DFT results

natisite-type Li2VSiO5, neutral oxygen vacancy (Vac_O), under oxygen-rich conditions; r2SCANh; formation energy E_f 5.03 eV